Calculations on BaPbAl4O2(BO3)4 (P-1) with r2SCAN yield an elastic shear modulus of 26 GPa and a Young modulus of 67 GPa.

With r2SCAN, we obtain for UNTe (P4/nmm) (remark: the magnetic order is undecided) a total magnetic moment per atom of 0.33 μB per atom.

Calculations on the (013) surface plane of Sr2Pd2Zn (Immm) with r2SCAN yield a surface energy γ of 0.75 J/m².

With HSE06 (on a learned potential's structures, which DFT didn't relax again where its forces were small, with any size correction from that potential's own relaxations, and in HSE06's lattice), we obtain for Cd5ZnO6 (C2/m) (remark: here with no correction for the supercell's size) a HSE06 migration energy for vacancy-mediated O diffusion along the most favorable pathway of 1.14 eV.

Calculations on the (10-11) surface plane of Y3Si2 (R-3) with r2SCAN yield a surface energy γ of 1.14 J/m².

With r2SCAN, we obtain for Ta2Fe3AlSb (Pnma) an elastic shear modulus of 124 GPa and a Young modulus of 310 GPa.

With r2SCAN+rVV10, we obtain for Sc6RuTe2 (P-62m) a crystal density of 5.29 g/cc, an E_compound − E_competing phases of -9 meV/atom, a cohesive energy of the solid of 4.91 eV/atom and a total DOS at the Fermi energy of 0.95 per eV per atom.

With r2SCAN, we obtain for TiAl (C2/m) a maximum on-site magnetic moment of 0.62 Bohr magnetons, a saturation magnetic polarisation J_s of 0.00 T and an absolute value of the spin polarization at E_F of 0.00 %.

Calculations on MgZn4S5 (Pmn21) with G0W0@r2SCAN yield a calculated smallest vertical QP gap minus fundamental QP gap (G₀W₀ without e–h interaction) of 0.00 eV.

Calculations on Li4Ca2Si2S3 (R-3m) with HSE06 yield a calculated energy band gap of 1.45 eV.

Calculations on PaSbO4 (Pna21) with HSE06 yield a calculated energy band gap of 4.39 eV.

Calculations on Li2PdPtIn (R3m) with r2SCAN yield a compression modulus of 93 GPa.

With r2SCAN, we obtain for the (01-12) surface plane of Sc2WAl3 (R-3m) a surface energy γ of 1.95 J/m².

With the study of doping limits (r2SCAN+rVV10, against HSE06's band edges), we obtain for sodium arsenide (Na3As) (P63cm) a p-type doping limit relative to the valence band maximum of 0.04 eV and an n-type Fermi-level limit below E_C of -0.94 eV.

Calculations on the (110) surface plane of Ba2GaHfO5F (I4mm) with r2SCAN yield a surface energy γ of 1.11 J/m².

Calculations on the (111) surface of Cu6InO8 (Fm-3m) (slab: large) with r2SCAN yield a ΔE_F* (r2SCAN) of 0.10 eV.

With r2SCAN, we obtain for the (100) surface of WPt2 (Cmcm) a work function φ of 5.47 eV.

With r2SCAN+rVV10, we obtain for TlIn7P8 (P3m1) a mean atomic volume of 25.7 Å^3/atom.

Calculations on the (001) surface plane of HgZn(SH)SCl (P21/m) with r2SCAN+rVV10 (remark: about 1.3 eV less on a face of like energy) yield an ionisation energy I at the semilocal level of 7.09 eV and a semilocal EA of 5.20 eV.

Calculations on Rb14Si4Te3F24 (R3) with r2SCAN yield a total magnetic moment per atom of 0.00 μB per atom.

Calculations on RbYO2 (P63/mmc) with r2SCAN yield a calculated minimum direct band gap of 4.56 eV.

Calculations on Zr2TiSe2 (I4/mmm) with r2SCAN+rVV10 yield a formation energy of -1.19 eV/atom.

Calculations on Sr2TiSiO6 (Fm-3m) with r2SCAN yield a crystal density of 5.35 g/cc, an E_compound − E_competing phases of 85 meV/atom and a cohesive energy of the solid of 6.28 eV/atom.

Calculations on MgZnSnO4 (Imma) with HSE06 yield a calculated minimum direct band gap of 3.94 eV.